First-principles data

- ion-pair production in the gas phase (e + TiCl3(OSiH3) → TiCl2(OSiH3)⁺ + Cl⁻ + e): ωB97M-V//ωB97X-D3(BJ) (remark: not checked against measurements) 0 K thermochemical threshold energy 8.66 eV
- gas-phase electron-impact dissociative ionization AlCl2(PH3) + e⁻ → PH3⁺ + AlCl2 + 2e⁻: B2GP-PLYP-D3(BJ)//ωB97X-D3(BJ) (remark: not checked against measurements) 0 K thermochemical threshold energy 10.24 eV
- gas-phase dissociative electron attachment e⁻ + AlF3(NCMe) → AlF2(NCMe) + F⁻, NCMe: acetonitrile: B2GP-PLYP-D3(BJ)//ωB97X-D3(BJ) (remark: not checked against measurements) 0 K thermochemical threshold energy 3.77 eV
- gas-phase electron-impact dissociative ionization Pt(PF3) + e⁻ → Pt⁺ + PF3 + 2e⁻: B2GP-PLYP-D3(BJ)//ωB97X-D3(BJ) (remark: not checked against measurements; includes a large, rough spin-orbit shift) 0 K thermochemical threshold energy 12.01 eV
- gas-phase dissociative electron attachment e⁻ + GeH2Me → GeHMe⁻ + H: B2GP-PLYP-D3(BJ)//ωB97X-D3(BJ) (remark: not checked against measurements) 0 K thermochemical threshold energy 1.61 eV
- the gas-phase dissociative ionization e⁻ + Sn(CH2tBu)Cl3 → Sn(CH2tBu)Cl2⁺ + Cl + 2 e⁻: r2SCAN-D4//ωB97X-D3(BJ) (remark: not checked against measurements) 0 K thermochemical threshold energy 11.06 eV
- gas-phase dissociative ionization e⁻ + Si(iPr)Cl2 → SiCl2⁺ + iPr + 2 e⁻: CCSD(T)//ωB97X-D3(BJ) (remark: not checked against measurements) 0 K thermochemical threshold energy 11.39 eV
- the gas-phase dissociative ionization e⁻ + Ti(O)H2 → TiH2⁺ (rearranged) + O + 2 e⁻: B2GP-PLYP-D3(BJ)//ωB97X-D3(BJ) (remark: not checked against measurements) 0 K thermochemical threshold energy 14.04 eV
- the gas-phase dissociative electron attachment e⁻ + TaHCl3 → TaHCl2⁻ + Cl: PBE0-D3(BJ)//ωB97X-D3(BJ) (remark: not checked against measurements; a ground state's spin is unsure) 0 K thermochemical threshold energy 3.44 eV
- the gas-phase dissociative ionization e⁻ + GeCl(NH2)2 → Ge(NH2)2⁺ + Cl + 2 e⁻: PBE0-D3(BJ)//ωB97X-D3(BJ) (remark: not checked against measurements) 0 K thermochemical threshold energy 10.68 eV
- O atom elimination from VO2(OH) upon gas-phase electron capture to leave the VO(OH)⁻ anion: PBE0-D3(BJ)//ωB97X-D3(BJ) (remark: not checked against measurements) 0 K thermochemical threshold energy 4.00 eV
- the gas-phase ion-pair formation e⁻ + BCl2(NMe2) → BCl(NMe2)⁺ + Cl⁻ + e⁻: ωB97M-V//ωB97X-D3(BJ) (remark: not checked against measurements) 0 K thermochemical threshold energy 7.93 eV
- dissociative electron ionisation of an isolated TiCl2I molecule giving neutral TiClI, Cl⁺ and 2 outgoing electrons: B2GP-PLYP-D3(BJ)//ωB97X-D3(BJ) (remark: not checked against measurements) 0 K thermochemical threshold energy 17.32 eV
- dissociative electron capture by gaseous AlH2(NiPr2) to form the AlH2⁻ anion and neutral NiPr2: B2GP-PLYP-D3(BJ)//ωB97X-D3(BJ) (remark: not checked against measurements) 0 K thermochemical threshold energy 3.07 eV
- the gas-phase dissociative ionization e⁻ + Pd(hfac)2 → Pd(hfac) + hfac⁺ (rearranged) + 2 e⁻, hfac: hexafluoroacetylacetonato: PBE0-D3(BJ)//ωB97X-D3(BJ) (remark: not checked against measurements) 0 K thermochemical threshold energy 13.54 eV
- electron-impact fragmentation of Nb(SiH3)F4 gas into the anion NbF4⁻ and the cation SiH3⁺: PBE0-D3(BJ)//ωB97X-D3(BJ) (remark: not checked against measurements) 0 K thermochemical threshold energy 8.58 eV
- ion-pair production in the gas phase (e + FeI(CO)3 → Fe(CO)3⁺ + I⁻ + e): ωB97M-V//ωB97X-D3(BJ) (remark: not checked against measurements; far from the other functionals; a ground state's spin is unsure) 0 K thermochemical threshold energy 6.19 eV
- dissociative electron ionisation of an isolated AsO2Br molecule giving neutral AsOBr, O⁺ and 2 outgoing electrons: CCSD(T)//ωB97X-D3(BJ) (remark: not checked against measurements) 0 K thermochemical threshold energy 16.46 eV
- the gas-phase dissociative electron attachment e⁻ + SiH2Et2 → SiHEt2⁻ + H: ωB97M-V//ωB97X-D3(BJ) (remark: not checked against measurements) 0 K thermochemical threshold energy 2.89 eV
- SbCl2 + F⁻ channel of DEA to gaseous SbFCl2: r2SCAN-D4//ωB97X-D3(BJ) (remark: not checked against measurements) 0 K thermochemical threshold energy 1.35 eV
- gas-phase dissociative ionization e⁻ + EtCpH → C7H9⁺ (SMILES C[CH]C1=CC=CC1) + H + 2 e⁻, parent molecule: 1-ethylcyclopentadiene: r2SCAN-D4//ωB97X-D3(BJ) 0 K thermochemical threshold energy 9.64 eV
- P⁺ + Br + 2e⁻ channel of gas-phase PBr electron ionization: r2SCAN-D4//ωB97X-D3(BJ) (remark: not checked against measurements) 0 K thermochemical threshold energy 13.56 eV
- the gas-phase ion-pair formation e⁻ + ZnEt(OiPr) → ZnEt⁻ + OiPr⁺ (rearranged) + e⁻: ωB97M-V//ωB97X-D3(BJ) (remark: not checked against measurements) 0 K thermochemical threshold energy 8.53 eV
- gas-phase dissociative electron attachment e⁻ + SnMe3(CH2SiMe3) → SnMe2(CH2SiMe3) + CH3⁻: ωB97M-V//ωB97X-D3(BJ) (remark: not checked against measurements) 0 K thermochemical threshold energy 2.93 eV
- SiFBr + O⁻ channel of DEA to gaseous SiOFBr: B2GP-PLYP-D3(BJ)//ωB97X-D3(BJ) (remark: not checked against measurements) 0 K thermochemical threshold energy 4.03 eV
- gas-phase dissociative ionization e⁻ + GaMe(NH3) → GaMe + NH3⁺ + 2 e⁻: r2SCAN-D4//ωB97X-D3(BJ) (remark: not checked against measurements) 0 K thermochemical threshold energy 10.29 eV
- the gas-phase dissociative electron attachment e⁻ + Hf(SiCl3)Cl3 → Hf(SiCl3)Cl2⁻ + Cl: r2SCAN-D4//ωB97X-D3(BJ) (remark: not checked against measurements) 0 K thermochemical threshold energy 3.32 eV
- the gas-phase dissociative ionization e⁻ + SrF → Sr⁺ + F + 2 e⁻: ωB97M-V//ωB97X-D3(BJ) (remark: not checked against measurements) 0 K thermochemical threshold energy 11.16 eV
- SOCl2 + O⁻ channel of DEA to gaseous SO2Cl2: CCSD(T)//ωB97X-D3(BJ) (remark: not checked against measurements) 0 K thermochemical threshold energy 2.60 eV
- the gas-phase dissociative ionization e⁻ + N2H2 → N2H + H⁺ + 2 e⁻, parent molecule: diazene: r2SCAN-D4//ωB97X-D3(BJ) 0 K thermochemical threshold energy 16.04 eV
- the gas-phase dissociative electron attachment e⁻ + InMe2(tBu) → InMe2 + tBu⁻: r2SCAN-D4//ωB97X-D3(BJ) (remark: not checked against measurements) 0 K thermochemical threshold energy 2.08 eV
- dissociative electron ionisation of an isolated MoCl3(NH2) molecule giving neutral MoCl2(NH2), Cl⁺ and 2 outgoing electrons: r2SCAN-D4//ωB97X-D3(BJ) (remark: not checked against measurements) 0 K thermochemical threshold energy 16.61 eV